DFT results

When diffusion of interstitial manganese in cobalt disilicide (Fm3̄m, No. 225) is calculated with optB86b-vdW on r²SCAN geometries (remark: not checked against measurements), the Em (3D) is 2.86 eV and the formation energy of the highest transition state for Mn migration, referenced to bulk Mn is 2.29 eV.
When Ti(N(CH3)2)4 adsorbed on Si-terminated C54-TiSi2(111) is calculated with r²SCAN+rVV10//rev-vdW-DF2 (remark: the same calculation in rev-vdW-DF2 missed its lab check on binding energies), the harmonic free energy of adsorption at 10 Pa and 200 °C is -0.13 eV, the harmonic free energy of adsorption at 10 Pa and 300 °C is 0.24 eV and the harmonic free energy of adsorption at 10 Pa and 400 °C is 0.61 eV.
We ran LAK ΔSCF on r²SCAN geometries on an O atom (bonded to 2 Si at 1.66 to 1.68 Å and 1 Ti at 2.41 Å; 2.3 Å into the amorphous SiO2 from the electrode's outer plane) in a stack of a-HfO₂/a-SiO₂ between TiN(001) electrodes with 1.7 extra O atoms per nm² (remark: atoms' shifts narrowly missed their lab check; one small model of the interface; the shift's zero is unsure by a few tenths of an eV; includes this model's interface dipole) and found that its EB − ⟨EB⟩ for O 1s (average taken in amorphous HfO₂, 3–5.5 Å from the metal) is 1.79 eV.
We ran r²SCAN+rVV10 on the reaction GaCl3(g) → GaCl2* + Cl* (dissociative adsorption; GaCl2 goes to the P atom and Cl to the In atom) at the two atoms of one dimer (bare In and bare P) on clean InP(001)-2×4 with mixed dimers (2.77 nm² cell) (remark: the saddle may be that of another motion) and found that its transition-state Bader charge of the reacting In atom is 0.72 e, its transition-state Bader charge of the reacting P atom is -0.89 e, its transition-state Bader charge of the reacting Ga atom is 1.30 e and its transition-state Bader charge of the reacting Cl atom is -0.65 e.
We ran HSE06 hybrid DFT on a near-interface N DB (backed by 2 Si) in the SiO₂/Si₃N₄ stack (0.4 Å into the amorphous Si3N4 from interface 1) (remark: one site in one model; shallow levels aren't counted) and found that its stable charge state at the a-Si₃N₄ VBM is 0.00 e and its charge state of lowest formation energy at the conduction band minimum of amorphous Si₃N₄ is -1 e.
We ran LAK on GeHf₂ (I4/mcm, No. 140) (r2SCAN structure) and found that its ⟨vF⟩ is 5.95 ×10⁵ m/s.
When a rutile (100) TiO₂/GeO₂ SL (1 and 1 cation planes in turn, stress-free) is calculated with r²SCAN+rVV10 (remark: not checked against measurements), the excess energy over the rutile end members, 0.5 TiO₂ + 0.5 GeO₂ is 23.0 meV per formula unit.
When the reaction H* + H* → H2(g) (recombinative desorption) at two neighbouring top atoms (Ga-H and Ga-H) on H-covered GaN(0001), with one In atom in the nearest like top site that isn't bonded to the site (H on three top atoms in four, 1.05 nm² cell) is calculated with transition-state theory on RPBE//r²SCAN+rVV10 (remark: r2SCAN+rVV10 missed its lab check on barriers), the log10 of k in 1/s for the activated step at a temperature of 700 °C is 2.5, the log10 of k in 1/s for the activated step at a temperature of 900 °C is 4.6 and the log10 of k in 1/s for the activated step at a temperature of 1100 °C is 6.1.
We ran ωB97M-V//ωB97X-D3(BJ) on gaseous Ta(OMe)3 (name: trimethoxotantalum) (remark: not checked against measurements; the ion is at best metastable) and found that its adiabatic electron affinity EA_ad is -0.43 eV.
When rhodium incorporated on the titanium sublattice (Rh_Ti) in rock salt titanium nitride (Fm3̄m, No. 225) is calculated with r2SCAN meta-GGA (remark: not checked against measurements), the isotropic elastic dipole (positive for lattice expansion) is 3.3 eV.
When the gas-phase dissociative electron attachment e⁻ + MgH(NHMe) → Mg(NHMe)⁻ + H is calculated with B2GP-PLYP-D3(BJ)//ωB97X-D3(BJ) (remark: not checked against measurements), the minimum energy thermochemically required for the reaction at 0 K is 1.88 eV.
We ran r²SCAN+rVV10 on a surface Ir atom (bonded to 9 Ir, and to Cl of the adsorbate; level with the adsorbate-free surface's top heavy atom; one of 4 alike) beside reacted MoOCl4 (split into Cl3MoO (on Ir) and Cl (on Ir)) on bare Ir(111) (coverage 0.98 per nm²) (remark: other products may be lower) and found that its length of the shortest iridium–iridium bond is 2.64 angstrom, its longest Ir–Ir bond length is 2.78 angstrom and its r(Ir_surf–Cl_ads) is 2.50 angstrom.